{"formula": "yttrium scandium aluminum nitride (YSc₂Al₃N₆)", "sg": "#156", "xc": "r²SCAN", "Debye temperature Θ_D from the average sound velocity [K]": 858.9}